Computed values

PBEsol gives AlFe₃Sc₂ (P6₃/mmc) a maximum spin polarization of the phonon-limited current over all directions of 0.00 %, an absolute value of the average spin polarisation of the phonon-limited current of 0.00 % and a lowest principal resistivity ρ_min at 300 K (phonon scattering only) of 106.84 micro-ohm cm. PBEsol gives Pt₃Gd (Pm3̄m) a maximum spin polarization of the phonon-limited current over all directions of 0.00 %, an absolute value of the average spin polarisation of the phonon-limited current of 0.00 % and a lowest principal resistivity ρ_min at 300 K (phonon scattering only) of 14.08 micro-ohm cm. PBEsol gives ZnCoMg (Imma) a maximum spin polarization of the phonon-limited current over all directions of 0.00 %, an absolute value of the average spin polarisation of the phonon-limited current of 0.00 % and a lowest principal resistivity ρ_min at 300 K (phonon scattering only) of 25.24 micro-ohm cm. PBEsol predicts that InSc (P4/mmm) has a maximum spin polarization of the phonon-limited current over all directions of 0.00 %, an absolute value of the average spin polarisation of the phonon-limited current of 0.00 % and a lowest principal resistivity ρ_min at 300 K (phonon scattering only) of 21.54 micro-ohm cm.